formula	symmetry	system	functional	calculated band gap [eV]
Al1 Ga2 O6 Sc1	No. 15	(001)-oriented surface, 5.2 Å film	HISS	5.3